Computed values

| compound | space group | system | theory | remark | result |
|---|---|---|---|---|---|
| bond scission of adsorbed PH$_2$ that gives PH* and H* on rhodium (211) | - | - | harmonic transition-state theory on optB88-vdW//rev-vdW-DF2 | the same calculation in rev-vdW-DF2 missed its lab check on barriers; no saddle, as the path falls straight to the products | log10 of the forward rate constant in s⁻¹ at 200 °C 9.5; log10 of the forward rate constant in s⁻¹ at 300 °C 10.0; log10 of the forward rate constant in s⁻¹ at 400 °C 10.3; log₁₀(k_−1/s⁻¹), reverse step, per site with θ = 1 for each reacting adsorbate, T = 300 °C -0.6 |
| third transition state in the aqueous cleavage of the Si-O bond of Si(OSiH3)(OH)2-OSiH3 (a cluster model of SiO2) by acetic acid | - | 3 further explicit waters, etchant at 1 mol/L, associative path; at this point: Si-O breaks | ωB97M-V/SMD//B3LYP-D4 | - | Wiberg bond order between the central Si and the leaving O 0.18; intrinsic atomic orbital partial charge on the central silicon atom 1.90 e; leaving O atom charge (IAO) -0.87 e |
| amorphous In-Ga-Zn oxide (In:Ga:Zn = 1:3:2) | - | Zn atom (neighbours O at 1.87, 1.97, 1.99 and 2.00 Å; nearest metal Zn at 3.08 Å; 2.41 Å from the defect) at interstitial H (charge +1; as a hydroxyl; nearest metals Zn at 2.4 Å, In at 2.4 Å, Zn at 2.5 Å, Zn at 2.7 Å and Zn at 2.7 Å) | r2SCAN meta-GGA | such values missed their lab check; a learned potential made the glass | ⁶⁷Zn quadrupole coupling constant (C_Q) 32.2 MHz; EFG asymmetry parameter η 0.40 |
| gas-phase dissociative ionization e⁻ + AlH(NMe2)2 → AlH(NMe2) + NMe2⁺ + 2 e⁻ | - | - | r2SCAN-D4//ωB97X-D3(BJ) | not checked against measurements; a ground state's spin is unsure; the ion is taken intact, though it has a lower isomer | reaction threshold energy from thermochemistry at 0 K 12.19 eV |
| zinc-blende GeSi | - | Pb at the Si position, modeled as ordered, uncharged defect | HSE06 hybrid DFT | - | diagonal element of the isotropic on-site force-constant matrix of Pb 11.7 eV/Å² |
| one Cu adatom on Cu(100) with substitutional Co at x = 0.25 in the first atomic layer | - | - | transition-state theory on r2SCAN+rVV10 with PBEsol's prefactor | not checked against measurements; the added element's arrangement is assumed | adatom hop rate per path along the easy diffusion direction at 25 °C 190 s⁻¹; adatom hop rate per path along the easy diffusion direction at 100 °C 22000 s⁻¹; adatom hop rate per path along the easy diffusion direction at 250 °C 5.1e+06 s⁻¹; adatom hop rate per path along the easy diffusion direction at 400 °C 1e+08 s⁻¹ |
| a-Si$_3$N$_4$ slab terminated by NH$_2$ (4.3 nm⁻²) and NH (4.3 nm⁻²) | - | reaction [C5H7O2]* + RuCp2 → C5H5* + [C5H7O2]Ru(C5H5) (RuCp2 = bis(cyclopentadienyl)ruthenium) at a full inhibitor layer of acetylacetone (enol) (bound by Hacac + NH2* → C5H7O2* + NH3; 3.4 per nm²), 1.16 nm² slab cell, gas phase at 10 Pa | transition-state theory on ωB97M-V//r2SCAN+rVV10 | not checked against measurements; from a constrained structure, not a true saddle; its edge-sharing tetrahedra may be unusually reactive; one patch of a glass that a learned potential made; the slab has a lower form; with estimated vibrations | log10 of the rate constant from the adsorbed state in s⁻¹ at 250 °C -58.8 |
| B at the Σ13 (31-40)[0001] symmetric tilt grain boundary in hcp Ru | - | substituting on the most compressed Ru site, one solute atom per 0.83 nm² | r2SCAN meta-GGA | this method missed its lab check | solute segregation energy, referenced to an interstitial site in bulk Ru (negative values favour segregation) -0.41 eV |
| gas-phase reaction SbHMe2 → SbMe2 + H | - | - | a collision-limit estimate on r2SCAN-D4//PBE0-D3(BJ) | not checked against measurements | upper bound on log10(k∞/s⁻¹) at 200 °C -13.4; upper bound on log10(k∞/s⁻¹) at 300 °C -8.2; upper bound on log10(k∞/s⁻¹) at 400 °C -4.5 |
| isolated P⁰–Hf⁰ atom pair | - | lowest electronic state found, relative to the separated-atom limit | scalar-relativistic Hartree-Fock | not checked against measurements; lacks spin-orbit coupling, which matters here | interaction energy at a separation of 0.9 Å 196.1 eV; interaction energy at a separation of 1 Å 125.2 eV; interaction energy at a separation of 1.1 Å 80.49 eV; interaction energy at a separation of 1.2 Å 52.71 eV; interaction energy at a separation of 1.3 Å 34.91 eV; interaction energy at a separation of 1.4 Å 23.05 eV |
| gaseous Ir(acac)(cod) | - | name: (acetylacetonato)(1,5-cyclooctadiene)iridium | ωB97X-D3(BJ) | - | Hirshfeld charge q(Ir) 0.20 e; Hirshfeld fragment charge q(acac) -0.13 e; Hirshfeld charge on the 1,5-cyclooctadiene ligand -0.07 e |
| OH-terminated amorphous Al$_2$O$_3$ (7.2 OH nm⁻²) | - | reaction O-H* + MoO2Cl2 → O-MoO2Cl* + HCl at a full inhibitor layer of (dimethylamino)trimethylsilane (bound by SiMe3(NMe2) + H* → SiC3H9* + C2H7N; 2.7 per nm²), slab cell with a surface area of 1.11 nm² | rev-vdW-DF2//r2SCAN+rVV10 | not checked against measurements; one patch of a glass that a learned potential made; the slab has a lower form | transition-state energy relative to the separated reactants 0.38 eV; activation energy E$_a$ referenced to the adsorbed state 0.89 eV; E(adsorbed products) − E(separated reactants) 0.30 eV; overall energy change of reaction from isolated reactants to isolated products 0.19 eV |
| CHOH* dissociation to CH* + OH* over the Ru/Si-terminated CsCl-type RuSi(110) slab | - | - | harmonic transition-state theory on optB88-vdW//rev-vdW-DF2 | the same calculation in rev-vdW-DF2 missed its lab check on barriers | log10 of the forward rate constant in s⁻¹ at 200 °C 5.3; log10 of the forward rate constant in s⁻¹ at 300 °C 6.5; log10 of the forward rate constant in s⁻¹ at 400 °C 7.4; log₁₀(k_−1/s⁻¹), reverse step, per site with θ = 1 for each reacting adsorbate, T = 300 °C 0.1 |
| a-InGaZnO (In:Ga:Zn = 2:2:1) | - | O atom (bonded to 3 In and 1 Ga; to 3 In without the defect; 3.15 Å from the defect) at interstitial H (charge -1; as a hydroxyl; nearest metals Ga at 2.4 Å, In at 2.6 Å, In at 2.7 Å, In at 3.2 Å and In at 3.2 Å) | r2SCAN meta-GGA | such values missed their lab check; a learned potential made the glass; metals trap two of the electrons, and in HSE06 such forms are almost never as stable as charge +1; includes a lasting rearrangement of the glass | ¹⁷O C_Q -1.29 MHz; EFG asymmetry parameter η 0.24 |
| a-InGaZnO (In:Ga:Zn = 1:4:1) | - | O atom (bonded to 1 In and 3 Ga; 3.99 Å from the defect) at an O vacancy (charge 0; the missing O was bonded to 3 Ga; nearest metals Ga at 1.4 Å, Ga at 1.6 Å, Ga at 2.1 Å, Ga at 2.8 Å and Ga at 3.4 Å) | HSE06 on r2SCAN geometries | such values missed their lab check; a learned potential made the glass | ¹⁷O C_Q 2.60 MHz |
| amorphous InGaZnO$_4$ with a surface OH density of 6.9 nm⁻² | - | surface Zn atom (bonded to 4 O; 2.6 Å below the adsorbate-free surface's top heavy atom) beside the adsorbed product of the step O-H* + O-HfCl3* → (O)2HfCl2* + HCl (earlier: HfCl4 binds at O-H and loses Cl as HCl), θ = 0.86 nm⁻² | PBEsol ΔSCF on r2SCAN+rVV10 geometries | its lab check passed, but had no case like this; one small patch, and a learned potential made the glass; the surface is metastable, as it has a lower form; its calibration, in a metal, may not carry over; the product may have lower forms | Zn 2p3/2 core-electron binding energy (CEBE) from the adsorbate-free substrate's vacuum level on a scale anchored to one measured line 1025.93 eV |
| α-AlF3(11-20) | - | reaction Al* + 3 F* + H(Me2amd)(g) → Al vacancy + AlF2(Me2amd)(g) + HF(g) (Me2amd = N,N'-dimethylacetamidinate) at a top Al atom (originally bonded to 5 F), 1.39 nm² cell | rev-vdW-DF2//r2SCAN+rVV10 | r2SCAN+rVV10 missed its lab check on which materials etch | energy of the overall reaction per atom removed 3.16 eV |
| hydroxylated monoclinic HfO2(001), with 7.6 bridging OH per nm² | - | reaction O-H* + ZrCl4 → O-ZrCl3* + HCl (first ligand exchange), lateral cell size 1.06 nm² | RPBE//r2SCAN+rVV10 | not checked against measurements | pre-reaction adsorption energy (negative = energetically favorable) -0.56 eV; ΔE from infinitely separated reactants to infinitely separated products 0.13 eV; energy of the separated products relative to the separated reactants for the best site identified -0.50 eV; energy of reaction with all products still adsorbed, relative to the isolated reactants 0.18 eV; desorption energy E$_{des}$ of the gaseous product -0.05 eV |
| the 180° domain wall on (11-20) in wurtzite Al0.833Lu0.167N | - | the armchair inversion boundary, one random arrangement of 240 sites | PBEsol on r2SCAN+rVV10 geometries | not checked against measurements | domain wall formation energy (DWE) 253 mJ/m² |
| the aqueous cleavage of the Si-N bond of SiH(OH)2-NHSiH3 (a cluster model of silicon nitride) by HF2⁻ | - | 3 further explicit waters, etchant at 1 mol/L, associative path | ωB97M-V/C-PCM//B3LYP-D4 | this method missed its lab check; in ωB97M-V/SMD it lies below a neighboring minimum, so is no barrier from that side | free energy of the third transition state (Si-N bond breaking) with respect to the isolated reactants at 25 °C -8.5 kJ/mol |
| gas-phase reaction Ir(hfac)(CO)2 → Ir(hfac)(CO) + CO | - | hfac: hexafluoroacetylacetonato | a collision-limit estimate on CCSD(T)//PBE0-D3(BJ) | not checked against measurements | upper bound on log10(k∞/s⁻¹) at 200 °C -13.0; upper bound on log10(k∞/s⁻¹) at 300 °C -7.5; upper bound on log10(k∞/s⁻¹) at 400 °C -3.7 |
| tetragonal (P42/nmc) HfO2 with Al on 12.5% of the cation sites and compensating vacancies on 3.12% of the O sites, with the dopants clustered on neighbouring sites | - | stress-free, Hf28Al4O62 cell | DFT-LDA | the same calculation in r2SCAN+rVV10 missed its lab check; the tetragonal cell is distorted, and is tetragonal only on average | mean static dielectric constant at fixed strain 31.3; lowest principal static dielectric constant at constant strain 18.3; middle principal static relative permittivity at fixed strain 28.0; highest principal component of the static clamped-strain permittivity 47.4 |
| vitreous Al$_2$SiO$_5$ | - | reaction Si-O + H2O → Si-OH + H-O of one molecule with one Si-O bond, for one representative 1.6 Å Si–O bond, attacked Si coordinated by 4 O, leaving O by 2 Si, Si–O–Si angle 137° | PBE0-D3(BJ) on r2SCAN+rVV10 geometries | a learned potential made the glass; the attacked bond doesn't fully break | theoretical E$_g$ (supercell, Γ, product state) 6.42 eV |
| W_6 on Si(111):CH$_3$, one CH$_3$ per outermost Si atom | - | lowest-energy structure found, unreacted with the surface | r2SCAN+rVV10 | this method missed its lab check; rests on an intact structure that is metastable against reacting with the surface | energy released per atom when isolated adatoms aggregate into the cluster (positive if exothermic) 4.18 eV; binding energy of one atom to the rest of the adsorbed cluster, relative to an isolated adatom (positive if bound) 5.86 eV; dissociation energy into adsorbed 4-atom and 2-atom clusters 8.04 eV; dissociation energy into adsorbed 3-atom and 3-atom clusters 8.90 eV |
| a-In-Ga-O (cation ratio In:Ga = 1:5) | - | Ga atom (bonded to 4 O; 3.97 Å from the defect) at an O vacancy (charge +2; the missing O was bonded to 1 In and 2 Ga; nearest metals Ga at 2.0 Å, In at 2.4 Å, Ga at 2.5 Å, Ga at 3.4 Å and Ga at 3.7 Å) | r2SCAN meta-GGA | not checked against measurements; a learned potential made the glass; the structure isn't a minimum in HSE06; includes a lasting rearrangement of the glass; without the cell's charged background, about 0.2 eV higher per unit of positive charge; with the core hole its sign may differ | initial-state contribution to the Ga 1s binding energy shift from the average over Ga atoms in the defect-free film -0.25 eV; change in the atom's initial-state Ga 1s binding energy on introducing the defect -0.01 eV |
| CH$_2$CH* on Al/Ni-terminated NiAl(110) precovered with 6.4 Al(CH$_3$)/nm² | - | lateral cell area: 0.94 nm² | rev-vdW-DF2 | the layer rearranges into a higher form than its reference, and a lower one may exist | Bader charge on the adsorbate (net) -0.96 e; work function change upon adsorption, ΔΦ -0.03 eV; highest-frequency harmonic mode of the adsorbate 3018 cm-1 |
| Y,Ta co-doped antipolar orthorhombic Pbca HfO$_2$ with 12.5% Y and 12.5% Ta on the cation sites | - | zero stress, one Hf$_{24}$Y$_4$Ta$_4$O$_{64}$ special quasirandom structure (SQS) | r2SCAN+rVV10 | - | effective coordination number of O 3.4; mean bond length around O 2.129 Å |
| copper dialuminide | I4/mcm | isolated 3 nm thick (101) slab, 48-atomic-layer slab, both surfaces Al-terminated, unrelaxed spacing of 0.34 Å to the subsurface Cu layer, T = 300 K, transport along [010] | r2SCAN meta-GGA | not checked against measurements | conductance per unit width in the ballistic limit 22.1 G₀/nm; Sharvin conductance per unit area 0.572 ×10¹⁵ S/m²; ballistic G/A as a fraction of the bulk value 0.617; conductivity relative to bulk at the same constant relaxation time 0.393 |
| OH-terminated amorphous SiO$_2$ (4.1 OH nm⁻²) | - | reaction O-H* + Hf(NMe2)4 → O-Hf(NMe2)3* + HNMe2 (Hf(NMe2)4 = tetrakis(dimethylamido)hafnium) at a full inhibitor layer of trimethoxy(phenyl)silane (bound by SiPh(OMe)3 + H* → SiC8H11O2* + CH4O; 2.1 per nm²), less one molecule per cell,, slab cell with a surface area of 1.45 nm² | rev-vdW-DF2//r2SCAN+rVV10 | not checked against measurements; a higher saddle may lie on the way; an unconfirmed saddle; one patch of a glass that a learned potential made; the reference layer relaxed to a lower form; the slab has a lower form | transition-state energy relative to the separated reactants -0.65 eV; activation energy E$_a$ referenced to the adsorbed state 0.28 eV |
| the gas-phase dissociative ionization e⁻ + IrCl(CO)2 → IrCl(CO)⁺ + CO + 2 e⁻ | - | - | ωB97M-V//ωB97X-D3(BJ) | not checked against measurements | reaction threshold energy from thermochemistry at 0 K 11.46 eV |
| aqueous conversion of [In(C2O4)3]³⁻ (octahedral, singlet, ligand bound by 6 carboxyl O) to [In(C2O4)3(H2O)]³⁻ (capped trigonal prismatic, singlet, ligand bound by 6 carboxyl O) | - | balanced by liquid water; ligand, in any protonation state: oxalate | ωB97M-V/SMD//B3LYP-D4 with 12 explicit outer waters and a learned potential's vibrations | not checked against measurements; unsure by about 10 kJ/mol | Gibbs energy change under standard-state conditions at 25 °C 2.0 kJ/mol |
| electron-impact dissociative attachment of SnF$_2$ gas forming SnF and F⁻ | - | - | r2SCAN-D4//ωB97X-D3(BJ) | not checked against measurements | reaction threshold energy from thermochemistry at 0 K 1.97 eV |